When the recoil ejection of SiF from the surface of initially clean Si(100)-p(2×2) (asymmetric dimers) with 1.7 F/nm² added (SiF group with 3 Si–Si bonds to the solid and its Si at 1.51 Å below the outermost atom, launched as a whole with 8.285 eV along the outward normal, 1.18 nm² surface cell, T = 0 K, single trajectory) is calculated with r²SCAN molecular dynamics, the magnetisation integrated within the SiF group's atomic spheres at t = 9.08 fs is 0.00 Bohr magnetons, the magnetisation integrated within the SiF group's atomic spheres at t = 19.01 fs is 0.00 Bohr magnetons, the magnetisation integrated within the SiF group's atomic spheres at t = 30.87 fs is 0.19 Bohr magnetons, the magnetisation integrated within the SiF group's atomic spheres at t = 45.36 fs is 0.15 Bohr magnetons, the magnetisation integrated within the SiF group's atomic spheres at t = 61.03 fs is 0.11 Bohr magnetons and the magnetisation integrated within the SiF group's atomic spheres at t = 80.77 fs is 0.18 Bohr magnetons.